Simulation summary

crystal & symmetry & theory & remark & result & experiment \\
\hline
CaCoSn & No. 129 & r2SCAN & - & density ρ 5.204 g/cm³; nearest-neighbor distance averaged over all atoms 2.778 Å; cell parameter a 4.539 Å; lattice parameter c 6.745 Å; avg. NN distance at the Co site (4 neighbors) 2.626 Å & - \\
Tl$_{2}$SrPb$_{2}$Se$_{4}$ & No. 12 & r2SCAN & - & density ρ 6.901 g/cm³; nearest-neighbor distance averaged over all atoms 2.921 Å; cell parameter a 17.64 Å; unit cell dimension b 4.241 Å; lattice parameter c 8.610 Å; angle β between the conventional lattice vectors a and c 113.6 degrees & - \\
Ru$_{7}$Cu & No. 225 & r2SCAN & - & density ρ 11.96 g/cm³; nearest-neighbor distance averaged over all atoms 2.665 Å; cell parameter a 7.537 Å; avg. NN distance at the Ru site (12 neighbors) 2.665 Å & - \\
LaGd$_{2}$In & No. 123 & PBEsol & not the ground state & density ρ 8.071 g/cm³; nearest-neighbor distance averaged over all atoms 3.329 Å; cell parameter a 3.593 Å; lattice parameter c 9.058 Å; avg. NN distance at the Gd site (13 neighbors) 3.514 Å & - \\
cubic Ba$_{2}$BiTaO$_{6}$ & - & r2SCAN & - & density ρ 7.928 g/cm³; nearest-neighbor distance averaged over all atoms 2.231 Å; cell parameter a 8.605 Å; avg. NN distance at the Bi site (6 neighbors) 2.317 Å & - \\
Hg4SSe3 & P-43m & r2SCAN & - & density ρ 7.728 g/cm³; nearest-neighbor distance averaged over all atoms 2.622 Å; cell parameter a 6.129 Å; avg. NN distance at the Hg site (4 neighbors) 2.654 Å & - \\
Hf$_{5}$Si & No. 155 & r2SCAN & - & density ρ 12.39 g/cm³; nearest-neighbor distance averaged over all atoms 2.942 Å; cell parameter a 5.511 Å; lattice parameter c 14.06 Å; mean radius of the first coordination shell around the hafnium site 3.043 Å & - \\
LiCo$_{6}$P$_{4}$ & No. 187 & r2SCAN & - & density ρ 6.694 g/cm³; nearest-neighbor distance averaged over all atoms 2.234 Å; cell parameter a 6.470 Å; lattice parameter c 3.315 Å; avg. NN distance at the Li site (12 neighbors) 2.713 Å & - \\
Na$_{4}$AuIBrCl & No. 10 & r2SCAN & - & density ρ 4.071 g/cm³; nearest-neighbor distance averaged over all atoms 2.938 Å; cell parameter a 7.282 Å; unit cell dimension b 4.229 Å; lattice parameter c 7.455 Å; angle β between the conventional lattice vectors a and c 109.3 degrees & - \\
SrH$_{2}$SnO$_{2}$BrCl & No. 8 & r2SCAN & - & density ρ 4.021 g/cm³; nearest-neighbor distance averaged over all atoms 1.736 Å; cell parameter a 11.46 Å; unit cell dimension b 3.991 Å; lattice parameter c 7.177 Å; angle β between the conventional lattice vectors a and c 116.5 degrees & - \\
ordered InAs$_{0.2}$Sb$_{0.8}$ & No. 160 & r2SCAN & - & density ρ 5.571 g/cm³; nearest-neighbor distance averaged over all atoms 2.778 Å; cell parameter a 4.576 Å; lattice parameter c 56.02 Å; avg. NN distance at the In site (4 neighbors) 2.803 Å & - \\
Au2Al & P-62m & PBEsol & - & density ρ 14.34 g/cm³; nearest-neighbor distance averaged over all atoms 2.709 Å; cell parameter a 7.568 Å; lattice parameter c 2.948 Å; mean radius of the first coordination shell around the gold site 2.881 Å & - \\
α-PtO2 & P-3m1 & r²SCAN+D3(BJ) & - & density ρ 10.93 g/cm³; nearest-neighbor distance averaged over all atoms 2.034 Å; cell parameter a 3.131 Å; lattice parameter c 4.063 Å; avg. NN distance at the Pt site (6 neighbors) 2.034 Å & density = 10.2 g/cm³, a = 3.08, c = 4.19 Å (hexagonal) \\
W$_{2}$Co$_{3}$Cu & No. 166 & PBEsol & - & density ρ 14.22 g/cm³; nearest-neighbor distance averaged over all atoms 2.445 Å; cell parameter a 4.675 Å; lattice parameter c 11.25 Å; avg. NN distance at the W site (16 neighbors) 2.756 Å & - \\
Fe$_{2}$GaB$_{2}$ & No. 65 & r2SCAN & - & density ρ 7.378 g/cm³; nearest-neighbor distance averaged over all atoms 2.000 Å; cell parameter a 2.913 Å; unit cell dimension b 10.88 Å; lattice parameter c 2.883 Å; avg. NN distance at the Ga site (2 neighbors) 2.252 Å & - \\
RbC & No. 189 & r2SCAN & - & density ρ 2.951 g/cm³; nearest-neighbor distance averaged over all atoms 2.234 Å; cell parameter a 8.125 Å; lattice parameter c 5.757 Å; avg. NN distance at the Rb site (6 neighbors) 3.219 Å & - \\
Al$_{3}$GaP$_{2}$As$_{2}$ & No. 25 & r2SCAN & - & density ρ 3.483 g/cm³; nearest-neighbor distance averaged over all atoms 2.404 Å; cell parameter a 3.939 Å; unit cell dimension b 3.940 Å; lattice parameter c 11.13 Å; avg. NN distance at the Ga site (4 neighbors) 2.413 Å & - \\
CdHg2Te3 & Cmc21 & r2SCAN & - & density ρ 6.999 g/cm³; nearest-neighbor distance averaged over all atoms 2.840 Å; cell parameter a 13.91 Å; unit cell dimension b 8.031 Å; lattice parameter c 7.617 Å; Cd–neighbour distance averaged over the 4 closest atoms 2.840 Å & - \\
Hf$_{2}$V$_{3}$Cu & No. 166 & r2SCAN & - & density ρ 10.06 g/cm³; nearest-neighbor distance averaged over all atoms 2.670 Å; cell parameter a 5.017 Å; lattice parameter c 13.02 Å; avg. NN distance at the Cu site (12 neighbors) 2.777 Å & - \\
Ba$_{2}$Ni$_{3}$ & No. 164 & r2SCAN & - & density ρ 5.380 g/cm³; nearest-neighbor distance averaged over all atoms 2.541 Å; cell parameter a 4.166 Å; lattice parameter c 9.253 Å; mean radius of the first coordination shell around the barium site 2.721 Å & - \\
NaLi$_{3}$TiS$_{4}$ & No. 215 & r2SCAN & - & density ρ 1.773 g/cm³; nearest-neighbor distance averaged over all atoms 2.392 Å; cell parameter a 5.905 Å; avg. NN distance at the Li site (4 neighbors) 2.472 Å & - \\
RhZnAl$_{4}$ & No. 141 & r2SCAN & - & density ρ 4.508 g/cm³; nearest-neighbor distance averaged over all atoms 2.521 Å; cell parameter a 5.894 Å; lattice parameter c 11.71 Å; avg. NN distance at the Rh site (8 neighbors) 2.508 Å & - \\
TaPt2Al & P4/mmm & r2SCAN & - & density ρ 16.32 g/cm³; nearest-neighbor distance averaged over all atoms 2.685 Å; cell parameter a 2.881 Å; lattice parameter c 7.334 Å; avg. NN distance at the Pt site (13 neighbors) 2.830 Å & - \\
NaCaCdP & No. 216 & HSE06 & - & density ρ 3.660 g/cm³; nearest-neighbor distance averaged over all atoms 3.122 Å; cell parameter a 7.209 Å; avg. NN distance at the P site (8 neighbors) 3.122 Å & - \\
Pb3SSe2SnTe & Pmm2 & PBEsol & - & density ρ 7.630 g/cm³; nearest-neighbor distance averaged over all atoms 2.916 Å; cell parameter a 4.301 Å; unit cell dimension b 8.607 Å; lattice parameter c 6.219 Å; Te–neighbour distance averaged over the 6 closest atoms 3.150 Å & - \\
Ca2CuNi2 & Immm & r2SCAN & - & density ρ 4.759 g/cm³; nearest-neighbor distance averaged over all atoms 2.639 Å; cell parameter a 4.189 Å; unit cell dimension b 5.017 Å; lattice parameter c 8.670 Å; avg. NN distance at the Cu site (4 neighbors) 2.443 Å & - \\
In$_{2}$NP & No. 156 & r2SCAN & - & density ρ 5.607 g/cm³; nearest-neighbor distance averaged over all atoms 2.287 Å; cell parameter a 3.848 Å; lattice parameter c 19.03 Å; avg. NN distance at the P site (4 neighbors) 2.486 Å & - \\
PdGa & No. 221 & r2SCAN & - & density ρ 10.03 g/cm³; nearest-neighbor distance averaged over all atoms 2.666 Å; cell parameter a 3.079 Å; avg. NN distance at the Pd site (8 neighbors) 2.666 Å & - \\
K$_{2}$Na$_{2}$MgZn$_{3}$P$_{4}$ & No. 42 & r2SCAN & - & density ρ 2.997 g/cm³; nearest-neighbor distance averaged over all atoms 2.698 Å; cell parameter a 8.291 Å; unit cell dimension b 8.328 Å; lattice parameter c 15.04 Å; Mg–neighbour distance averaged over the 4 closest atoms 2.556 Å & - \\
ZnHfO$_{3}$ & No. 38 & HSE06 & - & density ρ 5.683 g/cm³; nearest-neighbor distance averaged over all atoms 1.956 Å; cell parameter a 3.275 Å; unit cell dimension b 5.739 Å; lattice parameter c 9.075 Å; avg. NN distance at the Hf site (4 neighbors) 1.943 Å & - \\
GaAl3PBi3 & Cm & r2SCAN & - & density ρ 5.826 g/cm³; nearest-neighbor distance averaged over all atoms 2.565 Å; cell parameter a 14.36 Å; unit cell dimension b 4.330 Å; lattice parameter c 7.531 Å; angle β between the conventional lattice vectors a and c 100.1 degrees & - \\
HfTiB4 & Pmmm & r2SCAN & - & density ρ 8.071 g/cm³; nearest-neighbor distance averaged over all atoms 1.985 Å; cell parameter a 3.085 Å; unit cell dimension b 3.369 Å; lattice parameter c 5.336 Å; avg. NN distance at the Ti site (12 neighbors) 2.438 Å & - \\